First-principles data

HISS run on RbNiBr3 (P63/mmc), (10-10) surface, 12.5 Å film (remark: not the ground state; doubtful: it includes the strain energy of another functional's geometry) finished: surface energy per unit area = 0.09 J/m²
HSE06 hybrid DFT run on NiCo2Rb2S4(110) surface (Fmmm), 4.9 Å thin film (remark: doubtful: it includes the strain energy of another functional's geometry) finished: surface energy per unit area = 0.57 J/m²
r2SCAN+SOC run on Ti2Ge (P-62m), (10-10) surface, 17.9 Å film (remark: doubtful: it includes the strain energy of another functional's geometry) finished: surface energy per unit area = 2.28 J/m²
LDA (VWN) run on AlAu(101) surface (P4/nmm), 8.8 Å thin film (remark: doubtful: it includes the strain energy of another functional's geometry) finished: surface energy per unit area = 1.35 J/m²
N12 run on InCuCoSc(110) surface (F-43m), 6.6 Å thin film (remark: doubtful: it includes the strain energy of another functional's geometry) finished: surface energy per unit area = 1.47 J/m²
DFT (PBEsol) run on Pd3Co3Fe(100) surface (Imm2), 6.6 Å thin film finished: surface energy per unit area = 2.27 J/m²
MS0 run on ZrAsS(100) surface (Immm), 3.6 Å thin film (remark: doubtful: it includes the strain energy of another functional's geometry) finished: surface energy per unit area = 0.91 J/m²
rev-vdW-DF2 run on Al2CuRu(110) surface (Fm-3m), 6.3 Å thin film (remark: doubtful: it includes the strain energy of another functional's geometry) finished: surface energy per unit area = 1.62 J/m²
DFT (PBEsol) run on Ag2GeS2Se(100) surface (Cmc2_1), 11.8 Å thin film finished: surface energy per unit area = 0.18 J/m²
SevenNet-l3i5 (machine-learned potential) run on PdSrF6(11-20) surface (R-3m), 14.5 Å thin film finished: surface energy per unit area = 0.14 J/m²
PET-OMAD-S (machine-learned potential) run on Ga3Ru2Ca(110) surface (Cmcm), 18.1 Å thin film finished: surface energy per unit area = 1.39 J/m²
DFT (PBEsol) run on TiWO4(110) surface (Pmc2_1), 7.2 Å thin film finished: surface energy per unit area = 0.66 J/m²
HSE06 hybrid DFT run on AuLaGe(11-20) surface (P-6m2), 11.0 Å thin film (remark: doubtful: it includes the strain energy of another functional's geometry) finished: surface energy per unit area = 1.17 J/m²
r2SCAN meta-GGA run on Fe2Co5Si (Pbam), (100) surface, 7.2 Å film finished: surface energy per unit area = 2.44 J/m²
DFT (PBEsol) run on scheelite scandium vanadate(001) surface, 10.6 Å thin film finished: surface energy per unit area = 0.63 J/m²
HSE06 hybrid DFT run on Sc4Y(110) surface (I4/mmm), 9.3 Å thin film (remark: doubtful: it includes the strain energy of another functional's geometry) finished: surface energy per unit area = 1.08 J/m²
r2SCAN meta-GGA run on Al3TiN4(100) surface (I4/mmm), 8.2 Å thin film finished: surface energy per unit area = 1.46 J/m²
DFT (PBEsol) run on MoTi2C3(001) surface (Pnma), 4.6 Å thin film finished: surface energy per unit area = 3.73 J/m²
DFT (PBEsol) run on Ni4IrSc5(110) surface (P4/mmm), 4.4 Å thin film finished: surface energy per unit area = 1.45 J/m²
SG4 run on Cu3Au-type InPt3(311) surface, 7.2 Å thin film (remark: doubtful: it includes the strain energy of another functional's geometry) finished: surface energy per unit area = 1.97 J/m²
HSE06 hybrid DFT run on Pb2HgF6 (Immm), (100) surface, 8.2 Å film finished: surface energy per unit area = 0.19 J/m²
HSE06 hybrid DFT run on Sr2SbBr(101) surface (I4_1/amd), 11.6 Å thin film finished: surface energy per unit area = 0.36 J/m²
DFT (PBEsol) run on AlCuAg(010) surface (P2_1/m), 11.0 Å thin film finished: surface energy per unit area = 1.09 J/m²
DFT-LDA run on Ni4Nb(001) surface (Imma), 12.2 Å thin film (remark: doubtful: it includes the strain energy of another functional's geometry) finished: surface energy per unit area = 2.72 J/m²
r2SCAN+SOC run on Hf5Pd3 (P4/mmm), (110) surface, 9.1 Å film (remark: doubtful: it includes the strain energy of another functional's geometry) finished: surface energy per unit area = 1.85 J/m²
r2SCAN+SOC run on LaC8 (P6/mmm), (10-10) surface, 8.6 Å film finished: surface energy per unit area = 2.22 J/m²
MACE-MPA-0 (machine-learned potential) run on Fe4CoSi (P4/mmm), (101) surface, 10.6 Å film finished: surface energy per unit area = 2.63 J/m²
SCAN+rVV10 run on Al2Mo(001) surface (Cmcm), 7.3 Å thin film (remark: doubtful: it includes the strain energy of another functional's geometry) finished: surface energy per unit area = 2.59 J/m²
PET-MAD-S 1.6 (machine-learned potential) run on ordered Ga0.5Al0.5As0.5Sb0.5(010) surface (Cm), 8.0 Å thin film finished: surface energy per unit area = 0.36 J/m²
PET-OMAD-S (machine-learned potential) run on Ga3AlP2Sb2 (P3m1), (11-20) surface, 10.2 Å film finished: surface energy per unit area = 0.47 J/m²
DFT-LDA run on ordered Sc0.5Al0.5N(11-20) surface (P3m1), 8.3 Å thin film (remark: doubtful: it includes the strain energy of another functional's geometry) finished: surface energy per unit area = 1.74 J/m²
r2SCAN meta-GGA run on GaNiO3(100) surface (R-3), 8.2 Å thin film finished: surface energy per unit area = 1.83 J/m²